compound  symmetry  system  functional  work function [eV]  expt.
Co  Fm-3m  (111) surface, 10.1 Å film  RPBE  4.83  Co (fcc, Fm-3m): work function 5 eV